formula, system, method, remark, result
the reaction Ir(EtCp)(chd)* → Ir(cyclo[CH2CHCHCHCHCH])(EtCp)* + H* on Ir(111) precovered with 3.7 NH per nm², "1.61 nm² cell, chd: 1,3-cyclohexadiene", harmonic transition-state theory on rev-vdW-DF2, "this method missed its lab check on clean surfaces' barriers; the layer has a lower arrangement that the search missed; the search may have missed a lower arrangement of the layer; may be too fast, as any rise to the separated fragments isn't counted", decadic logarithm of the forward rate coefficient in s⁻¹ at 200 °C 3.9; decadic logarithm of the forward rate coefficient in s⁻¹ at 300 °C 5.5; decadic logarithm of the forward rate coefficient in s⁻¹ at 400 °C 6.6
reaction Ru(CO)4* → Ru(CO)3* + CO* on Al-terminated RuAl(100) precovered with 1.9 CH3CH(CH2)CH3 per nm², surface cell area 1.07 nm², harmonic transition-state theory on optB88-vdW//rev-vdW-DF2, "the same calculation in rev-vdW-DF2 missed its lab check on clean surfaces' barriers; an adsorbed state may be short-lived; it may split as it lands; may be too fast, as any rise to the separated fragments isn't counted", decadic logarithm of the forward rate coefficient in s⁻¹ at 200 °C 12.7; decadic logarithm of the forward rate coefficient in s⁻¹ at 300 °C 12.7; decadic logarithm of the forward rate coefficient in s⁻¹ at 400 °C 12.7
Langmuir–Hinshelwood step H2O2* + Cl* → OOH* + HCl* on the (111) surface of Rh precovered with 6.0 Cl per nm², surface cell area 1.01 nm², harmonic transition-state theory on optB88-vdW//rev-vdW-DF2, "the same calculation in rev-vdW-DF2 missed its lab check on clean surfaces' barriers; an adsorbed state may be short-lived; only an estimate, as no saddle converged", "log10 of the site-normalized forward rate constant in s⁻¹ at unit coverages, 200 °C 3.4; log10 of the site-normalized forward rate constant in s⁻¹ at unit coverages, 300 °C 4.8; log10 of the site-normalized forward rate constant in s⁻¹ at unit coverages, 400 °C 5.8; log10(k_rev/s⁻¹) at 300 °C, per site at unit coverages 12.6"
the reaction Cu(hfac)(cod)* → Cu(cod)* + hfac* on Al-terminated θ-CuAl2(001) precovered with 21.9 Cu per nm², "1.83 nm² cell, cod: 1,5-cyclooctadiene, hfac: hexafluoroacetylacetonate", harmonic transition-state theory on rev-vdW-DF2, "this method missed its lab check on clean surfaces' barriers; the surface itself rearranges; the layer rearranges into a lower form than its reference; an adsorbed state may be short-lived; it may split as it lands; the saddle has no imaginary mode on a rigid slab; counts from the reactant's rearranged layer; the layer is metastable; an earlier saddle may be higher; may be too fast, as any rise to the separated fragments isn't counted", decadic logarithm of the forward rate coefficient in s⁻¹ at 200 °C 10.9; decadic logarithm of the forward rate coefficient in s⁻¹ at 300 °C 11.1; decadic logarithm of the forward rate coefficient in s⁻¹ at 400 °C 11.3